First-principles data

Crystal; System; Functional; Remark; Mo 3d5/2 core-electron binding energy (CEBE) from EF on a scale anchored to one measured line [eV]; ΔBE(Mo 3d5/2) vs. the substrate peak [eV]; Mo 3d5/2 initial-state shift vs. the substrate line [eV]; Core-hole screening contribution to the Mo 3d5/2 BE shift relative to the substrate signal [eV]
Mo(110) (clean surface); "surface Mo atom (bonded to 10 Mo, and to Al of the adsorbate; level with the adsorbate-free surface's top heavy atom) beside reacted AlMe2Cl (split into C2H6Al (on Mo) and Cl (on Mo)), coverage 0.89 per nm²"; r2SCAN ΔSCF on r2SCAN+rVV10 geometries; "its lab check passed, but had no case like this; other products may be lower"; 227.61; -0.29; -0.22; -0.07